DFT results

We ran r2SCAN+rVV10 on In_3/hydroxylated α-Al$_{2}$O$_{3}$(0001) with 15.3 μ-OH per nm² (energetically preferred 3D or upright adsorption geometry) and found that its shortest In-In distance within the cluster is 2.83 Å, its shortest distance to a surface O atom is 2.43 Å, its net Bader charge on the cluster is 0.08 e, its net Hirshfeld spin moment on the cluster is 0.8 μB and its adhesion energy against the free cluster frozen in this shape (positive if bound) is 1.36 eV.